Simulation summary

TiNi2Al5 [P2/m] / HSE06 / density of states within about 0.2 eV of the Fermi level: 0.358 states/eV per atom
Pd4B [R-3m] / SCAN+rVV10 / density of states within about 0.2 eV of the Fermi level: 0.540 states/eV per atom